Calculated properties

DFT-r2SCAN gives NbTaO5 (space group Amm2, orthorhombic) (remark: doubtful: the cell and its end members may not have kept one structure) a formation energy referenced to the Cmmm phases of Ta2O5 and Nb2O5 of -0.913 meV atom⁻¹.
DFT-PBEsol gives ordered Ta1.5Nb0.5O5 (space group Cm, monoclinic) a formation energy referenced to the Cmmm phases of Ta2O5 and Nb2O5 of -0.199 meV atom⁻¹.